First-principles data

According to PET-OMat-S (machine-learned potential), Ti2Ni [Fd-3m] has a ΔEf of -0.28 eV atom⁻¹. In the lab, Ti2Ni (Fd-3m) shows a formation enthalpy of -20 kcal/mol (298 K).

At the MS-PBEl level, a sheet of WMoS4 [Pc] (1 layer) (remark: doubtful: it includes the strain energy of another functional's geometry) shows a ΔEf of -0.77 eV atom⁻¹.

According to r²SCAN-L, V_Pt (q = 0) (next to 2 Hf and 10 Pt) in HfPt8 [I4/mmm] (27-atom host supercell, Pt-rich regime) (remark: doubtful: it includes the strain energy of another functional's geometry) has a ΔEf of 0.76 eV.

At the r²SCAN+D4 level, V_Bi (q = 0) (site 1 of 2) in a sheet of Bi2O2BrI (24-atom supercell) (remark: doubtful: the moment doesn't fit the electron count, so bands are partly filled on this k-mesh) shows a calculated widest band gap in the vicinity of the Fermi level of 2.526 eV and a calculated energy gap between occupied and unoccupied states of 0.000 eV.

At the DFT-r2SCAN level, Pt_Ge (q = 0) (next to 1 Ni and 8 Pt) in Pt5NiGe3 [Cm] (27-atom supercell) (remark: doubtful: a reported test of magnetic order or of stability may not show what is said of it) shows a maximum host-atom displacement of 1.187 angstrom.

At the vdW-DF-C09 level, the (010) surface plane of Ti6MoCo5 [Cmmm] (t_film = 12.5 Å) shows a calculated electronic band gap of 0.00 eV.

According to mTASK, the (110) surface plane of AuZn4Ga [P4/mmm] (t_film = 9.7 Å) (remark: doubtful) has a DOS near EF (about ±0.2 eV) of 0.240 states/eV per atom.

According to DFT-HSE06, vanadium at the Ti position in Ti6Rh7Al16 [Fm-3m] (1/6 substitution) has a DOS near EF (about ±0.4 eV) of 0.311 states/eV per atom.